| Formula | Space group | Case | Method | Distance from the P atom to its nearest neighbour, Al (charge +1) [Å] | Distance from the P atom to its nearest neighbour, Al (charge -1) [Å] |
|---|---|---|---|---|---|
| cubic ordered AlSb0.75As0.25 | P-43m, No. 215 | P interstitial (P_i), alloy with an ordered atomic arrangement | DFT-HSE06 | 2.26 | 2.31 |